Li (Im-3m) by r²SCAN -> mean density of states in a window of roughly ±0.2 eV centred on EF 0.437 states/eV per atom, average Fermi velocity 9.311 10⁵ m/s
LaSbTe (P4/nmm), (100) surface, 10.9 Å film by GGA-PBEsol (remark: doubtful) -> mean density of states in a window of roughly ±0.2 eV centred on EF 0.452 states/eV per atom
FeCoB2 (Pmn21), (100) surface, 9.0 Å film by GGA-PBEsol -> mean density of states in a window of roughly ±0.2 eV centred on EF 0.602 states/eV per atom, spin polarization P close to the Fermi level -57.06 %, largest atomic spin magnetic moment 1.860 μB
antifluorite Mg2Sn (Fm-3m) by PBE+D3(BJ) (remark: doubtful) -> mean density of states in a window of roughly ±0.2 eV centred on EF 0.104 states/eV per atom
BaGa4Sn (P3m1), (11-20) surface plane, 4.8 Å slab by GGA-PBEsol -> mean density of states in a window of roughly ±0.2 eV centred on EF 0.347 states/eV per atom
RuCoAl2 (P4/mmm), (110) surface plane, 4.1 Å slab by GGA-PBEsol -> mean density of states in a window of roughly ±0.2 eV centred on EF 1.354 states/eV per atom, spin polarization P close to the Fermi level -43.16 %, largest atomic spin magnetic moment 0.984 μB
Hf2ZrCN2 (I4/mmm), (001) surface plane, 13.9 Å slab by PBE+rVV10L -> mean density of states in a window of roughly ±0.2 eV centred on EF 0.261 states/eV per atom
TiGeSi (C2/c), (001) surface plane, 4.3 Å slab by vdW-DF2 -> mean density of states in a window of roughly ±0.2 eV centred on EF 0.761 states/eV per atom
C54 TiSi2 (Fddd), (001) surface plane, 10.6 Å slab by GGA-PBE -> mean density of states in a window of roughly ±0.2 eV centred on EF 0.586 states/eV per atom
LiPd2Cu (Fm-3m), (110) surface, 10.6 Å film by DFT-LDA (remark: doubtful) -> mean density of states in a window of roughly ±0.2 eV centred on EF 0.546 states/eV per atom
Te, (001) slab, ca. 10 Å thick, outermost tellurium exchanged for selenium by GGA-PBE (remark: doubtful) -> mean density of states in a window of roughly ±0.2 eV centred on EF 0.725 states/eV per atom
ZrTe2 (P-3m1) by WC -> mean density of states in a window of roughly ±0.2 eV centred on EF 0.341 states/eV per atom, average Fermi velocity 5.395 10⁵ m/s
Mo2AsP (Pmn21) by GGA-PBEsol -> mean density of states in a window of roughly ±0.2 eV centred on EF 0.535 states/eV per atom
ZrPtSi2 (Pmc21) by GGA-PBE -> mean density of states in a window of roughly ±0.2 eV centred on EF 0.502 states/eV per atom
Fe2PtNi (Pmmm) by WC -> mean density of states in a window of roughly ±0.2 eV centred on EF 0.646 states/eV per atom, average Fermi velocity 4.141 10⁵ m/s, spin polarization P close to the Fermi level -50.54 %, largest atomic spin magnetic moment 2.802 μB
Fe3CoPdNi (Cm), (010) surface, 7.2 Å film by r²SCAN -> mean density of states in a window of roughly ±0.2 eV centred on EF 0.758 states/eV per atom, spin polarization P close to the Fermi level -63.32 %, largest atomic spin magnetic moment 3.159 μB
PdNiGe (Amm2), (010) surface plane, 16.6 Å slab by r²SCAN -> mean density of states in a window of roughly ±0.2 eV centred on EF 0.337 states/eV per atom
hcp Hf (P63/mmc) by GGA-PBE -> mean density of states in a window of roughly ±0.2 eV centred on EF 0.773 states/eV per atom, average Fermi velocity 4.033 10⁵ m/s
PbGe (F-43m) by PBE+D3(BJ) -> mean density of states in a window of roughly ±0.2 eV centred on EF 0.197 states/eV per atom, average Fermi velocity 7.911 10⁵ m/s
β-Sn by PW91 -> mean density of states in a window of roughly ±0.2 eV centred on EF 0.468 states/eV per atom, average Fermi velocity 12.86 10⁵ m/s
Co2PtNi2 (R3m), (11-20) surface, 3.9 Å film by GGA-PBEsol -> mean density of states in a window of roughly ±0.2 eV centred on EF 1.409 states/eV per atom, spin polarization P close to the Fermi level -68.46 %, largest atomic spin magnetic moment 1.959 μB
Ta2C, (10-10) slab, ca. 8 Å thick, outermost tantalum exchanged for vanadium by DFT-LDA -> mean density of states in a window of roughly ±0.2 eV centred on EF 0.833 states/eV per atom, spin polarization P close to the Fermi level 14.93 %, largest atomic spin magnetic moment 1.181 μB
Cu3Au-type PdAu3, (111) surface plane, 9.3 Å slab by GGA-PBE (remark: doubtful) -> mean density of states in a window of roughly ±0.2 eV centred on EF 0.392 states/eV per atom
vulcanite CuTe, atomically thin sheet, 1-layer slab by DFT-LDA -> mean density of states in a window of roughly ±0.2 eV centred on EF 0.343 states/eV per atom
SnCdTe2 (R-3m), (11-20) surface plane, 8.6 Å slab by PBE+D3(BJ) -> mean density of states in a window of roughly ±0.2 eV centred on EF 0.123 states/eV per atom
RuCuAl4 (I422), (100) surface, 5.9 Å film by r²SCAN -> mean density of states in a window of roughly ±0.2 eV centred on EF 0.582 states/eV per atom
NiZnSn8 (C222) by r2SCAN+rVV10 -> mean density of states in a window of roughly ±0.2 eV centred on EF 0.459 states/eV per atom
HfPtSi2 (Pmn21) by GGA-PBE -> mean density of states in a window of roughly ±0.2 eV centred on EF 0.302 states/eV per atom
hcp Pd, (0001) surface plane, 13.9 Å slab by GGA-PBEsol -> mean density of states in a window of roughly ±0.2 eV centred on EF 2.411 states/eV per atom
CoAg (P-6m2), (11-20) surface, 4.0 Å film by GGA-PBE -> mean density of states in a window of roughly ±0.2 eV centred on EF 0.993 states/eV per atom, spin polarization P close to the Fermi level -63.10 %, largest atomic spin magnetic moment 1.958 μB
1T-VS2 (P-3m1), atomically thin sheet, 4L by r²SCAN -> mean density of states in a window of roughly ±0.2 eV centred on EF 0.734 states/eV per atom
HfTaS2Te2 (P2/m) by PBE+D3(BJ) -> mean density of states in a window of roughly ±0.2 eV centred on EF 0.479 states/eV per atom